Computed values

Within MS2, CoLaH6 (R-3m, No. 166) (-1.5% (0001) biaxial strain) is found to have an energy relative to the unstrained cell of 2.399 meV/atom and a mean in-plane stress, positive in tension of -3.008 GPa. ordered Ta0.5Nb0.5P (Pmm2, No. 25) (+0.75% (010) biaxial strain) was studied in PET-OMat-S (machine-learned potential), where its energy relative to the unstrained cell equals 1.723 meV/atom and its mean in-plane stress, positive in tension equals 2.252 GPa. ZnTe (zinc telluride) (P6_422, No. 181) (-1.2% (11-20) biaxial strain) was studied in BEEF-vdW, where its energy relative to the unstrained cell equals 2.281 meV/atom and its mean in-plane stress, positive in tension equals -1.061 GPa. rhombohedral bismuth(III) selenide (R-3m, No. 166) (+2.4% strain along the [11-20] axis, no transverse cell relaxation) was studied in optB88-vdW, where its energy relative to the unstrained cell equals 3.966 meV/atom and its uniaxial stress, positive in tension equals 1.819 GPa. W3MoSe2Te6 (P3m1) (-1.2% uniaxial strain along [1-100]) was studied in r2SCAN+rVV10, where its energy relative to the unstrained cell equals 1.615 meV/atom and its uniaxial stress, positive in tension equals -1.787 GPa. Ga2AsSb (Cm) (+1.5% uniaxial strain along [100]) was studied in DFT (LDA), where its energy relative to the unstrained cell equals 1.919 meV/atom and its uniaxial stress, positive in tension equals 1.638 GPa. Within DFT (r2SCAN), PNO (Cc) (+2% biaxial strain in the (001) plane) is found to have an energy relative to the unstrained cell of 1.967 meV/atom and a mean in-plane stress, positive in tension of 1.651 GPa. CdLi2GeSe2Te2 (Fmm2, No. 42) (ε_biax = +2% in the (010) plane, all other strains zero) was studied in PET-OMat-S+D3(BJ) (machine-learned potential), where its energy relative to the unstrained cell equals 4.755 meV/atom and its mean in-plane stress, positive in tension equals 1.352 GPa. Within MACE-MPA-0 (machine-learned potential), Al2ScN3 (P-6m2, No. 187) (-0.75% [1-100] uniaxial strain) is found to have an energy relative to the unstrained cell of 0.322 meV/atom and a uniaxial stress, positive in tension of -1.205 GPa. β-magnesium pyrovanadate (-3% (010) biaxial strain) was studied in DFT (PBEsol), where its energy relative to the unstrained cell equals 11.58 meV/atom and its mean in-plane stress, positive in tension equals -5.163 GPa. Within MACE-MPA-0+D3(BJ) (machine-learned potential), antiperovskite Sr3SnO (Pm-3m) (+0.8% uniaxial strain along [001]) is found to have an energy relative to the unstrained cell of 0.443 meV/atom and a uniaxial stress, positive in tension of 0.663 GPa. MgCs2I2Cl2 (I4/mmm, No. 139) (-0.75% [100] uniaxial strain) was studied in DFT (LDA), where its energy relative to the unstrained cell equals 0.197 meV/atom and its uniaxial stress, positive in tension equals -0.250 GPa. hcp Au (P63/mmc) (-0.5% uniaxial strain along [11-20]) was studied in SevenNet-0 (machine-learned potential), where its energy relative to the unstrained cell equals 0.046 meV/atom and its uniaxial stress, positive in tension equals -0.163 GPa. Within DFT (PBEsol), 2H-YCuO2 (P63/mmc) (+0.8% uniaxial strain along [0001]) is found to have an energy relative to the unstrained cell of 0.652 meV/atom and a uniaxial stress, positive in tension of 1.744 GPa. α-V2O5 (Pmmn) (-1% biaxial strain in the (001) plane) was studied in MACE-MPA-0 (machine-learned potential), where its energy relative to the unstrained cell equals 1.956 meV/atom and its mean in-plane stress, positive in tension equals -2.182 GPa. CoPS (cobalt phosphosulfide) (Pmn2_1, No. 31) (+2% [100] uniaxial strain) was studied in PET-OMat-S (machine-learned potential), where its energy relative to the unstrained cell equals 3.213 meV/atom and its uniaxial stress, positive in tension equals 3.793 GPa. Sc2GeSe (R-3m) (+3.38% shear strain between [0001] and [1-100]) was studied in SevenNet-l3i5 (machine-learned potential), where its energy relative to the unstrained cell equals 2.736 meV/atom and its shear stress equals 1.244 GPa. Ba2LaRuO6 (R-3) (-2% uniaxial strain along [11-20]) was studied in PET-OMat-S (machine-learned potential) (remark: not the ground state), where its energy relative to the unstrained cell equals 0.708 meV/atom and its uniaxial stress, positive in tension equals -1.316 GPa. Within DFT (PBEsol), CdRbClBr2 (P2_1/m, No. 11) (+0.75% (001) biaxial strain) is found to have an energy relative to the unstrained cell of 0.232 meV/atom and a mean in-plane stress, positive in tension of 0.154 GPa. ordered Ge0.25Sn0.625Si0.125 (Cmm2, No. 35) (-1.5% (001) biaxial strain) was studied in GFN1-xTB (tight binding) (remark: doubtful: it relaxed to a cell whose proportions differ from the given one's by over 8%), where its energy relative to the unstrained cell equals 2.762 meV/atom and its mean in-plane stress, positive in tension equals -1.057 GPa. 2H-SiC (P63mc) (+4.5% shear strain between [1-100] and [0001]) was studied in PET-OMAD-S (machine-learned potential), where its energy relative to the unstrained cell equals 10.02 meV/atom and its shear stress equals 6.826 GPa. ordered In0.5Al0.5P0.5As0.5 (P3m1, No. 156) (-4.5% [1-100] uniaxial strain) was studied in N12, where its energy relative to the unstrained cell equals 15.57 meV/atom and its uniaxial stress, positive in tension equals -4.563 GPa. ordered Sc0.5Al0.5N (P-4m2, No. 115) (-1% (110) biaxial strain) was studied in DFT (r2SCAN), where its energy relative to the unstrained cell equals 1.468 meV/atom and its mean in-plane stress, positive in tension equals -1.849 GPa. Within DFT (PBEsol), 2H-CuAlO2 (P63/mmc) (-4.5% uniaxial strain along [1-100]) is found to have an energy relative to the unstrained cell of 19.20 meV/atom and a uniaxial stress, positive in tension of -13.35 GPa.